Computed values

crystal & symmetry & theory & result \\
\hline
vanadium boride VB$_3$ & R$\bar{3}$m & r²SCAN & V 3d partial density of states at the Fermi level per eV per V atom 0.41; B 2p partial density of states at the Fermi level per eV per B atom 0.029 \\
Fr1 O8 Ru1 S2 & C2/m & r²SCAN shifted to the HSE06 gap & calculated E$_{onset}$ − E$_g$ 0.41 eV; energy at which direct absorption first reaches 10 per micrometre 3.48 eV; direct optical absorption coefficient α at λ = 589 nm 0.00 per μm; ideal solar cell efficiency for a 0.5 μm thick absorber with direct absorption only 3.1 % \\
rubidium calcium actinium chloride RbCaAcCl$_6$ & P$\bar{3}$1c & r²SCAN+rVV10 & absolute value of the nuclear quadrupole coupling constant of calcium 0.208 MHz; highest pure quadrupole resonance frequency of calcium 0.045 MHz; EFG tensor eigenvalue V$_{zz}$ for Ac 11.8 ×10²¹ V/m²; EFG asymmetry parameter η at the Ac site 0.00; EFG tensor eigenvalue V$_{zz}$ for Cl -2.40 ×10²¹ V/m²; EFG asymmetry parameter η at the Cl site 0.41 \\
barium cerium zinc nitride BaCe$_2$ZnN$_4$ & Cmcm & HSE & calculated direct gap E$_g$^dir 2.35 eV; calculated E$_g$^SOC 2.10 eV \\
Ni15Zn4Sn & P4/mmm & r²SCAN & volume 11.3 Å3/atom \\
nickel titanium nitride NiTi$_6$N$_4$ & Cmcm & r²SCAN & volume 10.9 Å3/atom \\
zirconium selenide ZrSe$_2$ & P2$_1$/m & r²SCAN & electron DOS mass m$_{de}$ 0.73 mₑ; effective density of states in the conduction band at 300 K 1.6e+19 cm^-3; ΔE to next CB 0.35 eV; effective mass (holes) 0.47 mₑ; valence-band density-of-states effective mass 0.93 mₑ; effective density of states at the valence band edge at 300 K 2.2e+19 cm^-3 \\
F2 Mn1 O3 W1 & Cmcm & r²SCAN+U & E_above_hull 0.0 meV/atom; density 5.80 g/cm³ \\
intermetallic Mg$_3$In$_2$Al & Cmmm & r²SCAN & mean Bader effective charge Q$_B$ of Mg 1.45 e; mean Bader effective charge Q$_B$ of In -1.58 e; mean Bader effective charge Q$_B$ of Al -1.19 e \\
strontium calcium silver telluride SrCaAgTe$_3$ & Cmcm & r²SCAN+rVV10 & worst-axis resistivity scaling figure of merit ρ$_0$ × λ 53.9 ×10⁻¹⁶ Ω m² \\
C$_{10}$H$_8$Cl$_3$N$_3$OS & P$\bar{1}$ & r²SCAN+rVV10 & band gap pressure coefficient -104 meV/GPa; calculated band gap volume deformation potential 1.28 eV; calculated rate of change of the minimum vertical gap with the natural logarithm of volume 1.29 eV; bulk modulus B 12.3 GPa \\
intermetallic CaIrZnAl & Cmc2$_1$ & r²SCAN & unscreened intraband plasma energy 4.29 eV; smallest principal Drude plasma energy ħω_p 1.93 eV; lowest plasmon energy ħω_pl 13.58 eV; quasi-static Q$_{LSPR}$ (−ε$_1$/ε$_2$) at 633 nm 0.13; percentage of solar radiation absorbed by an opaque slab 40 %; daylight transmission at 10 nm thickness 27 % \\
Mg2NiAl3 & P63/mmc & r²SCAN & minimum Ni–Al interatomic distance 2.52 Å; minimum Mg–Al interatomic distance 2.95 Å \\
Mn2Pd6B & P4/mmm & r²SCAN & formation energy per atom -0.39 eV per atom \\
C$_{12}$H$_{14}$CaN$_2$O$_8$ & C2/m & HSE & calculated direct gap E$_g$^dir 4.11 eV; calculated E$_g$^SOC 3.99 eV \\
rubidium lanthanum yttrium sulfide Rb$_3$LaY$_2$S$_6$ & C2/m & r²SCAN+rVV10 & E(VB) − E(VB−1) 0.00 eV \\
sodium lithium lanthanum phosphide NaLi$_2$LaP$_2$ & P$\bar{3}$m1 & r²SCAN & E_above_hull 0.0 meV/atom; E$_{coh}$ 3.58 eV per atom; density 3.43 g/cm³ \\
I1 O1 Pu1 & P4/nmm & r²SCAN+rVV10 & EFG tensor eigenvalue V$_{zz}$ for O 0.85 ×10²¹ V/m²; EFG asymmetry parameter η at the O site 0.80; absolute value of the nuclear quadrupole coupling constant of oxygen 0.525 MHz; highest pure quadrupole resonance frequency of oxygen 0.143 MHz; EFG tensor eigenvalue V$_{zz}$ for I -4.23 ×10²¹ V/m²; EFG asymmetry parameter η at the I site 0.44 \\
intermetallic Pd$_2$Zn$_3$Al & C2/c & r²SCAN & width of the hyperbolic region 0.00 eV; absorptive part ε$_2$ of the interband dielectric function averaged from 800 to 2500 nm 31 \\
intermetallic Ce$_2$Ir$_3$Be & R$\bar{3}$m & r²SCAN & Ce 5d partial density of states at the Fermi level per eV per Ce atom 0.34; Ce 4f partial density of states at the Fermi level per eV per Ce atom 1.54; Ir 5d partial density of states at the Fermi level per eV per Ir atom 0.18 \\
B₂HoNi₂ & #15 & r²SCAN & width of the hyperbolic region 0.00 eV; absorptive part ε$_2$ of the interband dielectric function averaged from 800 to 2500 nm 33 \\
layered double perovskite Cs$_4$CdSb$_2$Cl$_{12}$ & - & r²SCAN+rVV10 & Sb 5p PDOS per atom integrated over occupied states 2.0; Cl 3p PDOS per atom integrated over occupied states 5.6; Cl 3p-band center vs. VBM (occupied states) -2.45 eV \\
intermetallic LaIn$_2$Al & P4/mmm & r²SCAN & La 5d partial density of states at the Fermi level per eV per La atom 0.62; La 4f partial density of states at the Fermi level per eV per La atom 0.15; In 5s partial density of states at the Fermi level per eV per In atom 0.11; In 5p partial density of states at the Fermi level per eV per In atom 0.30; Al 3p partial density of states at the Fermi level per eV per Al atom 0.36 \\
C6 F4 O2 & P2$_1$/c & r²SCAN+rVV10 & hole mass along the a-axis 8.0 mₑ; hole effective mass along the b axis 9.7 mₑ \\